interstitial H in amorphous InGaZnO4, 168-atom sample no. 8 / DFT (r2SCAN) (remark: a learned potential made the glass; not checked against measurements; the RPA puts such levels lower in energy) / E_CBM − ε(+1/-1) for the lowest-energy site at each q (hydride only at q = -1) -1.06 eV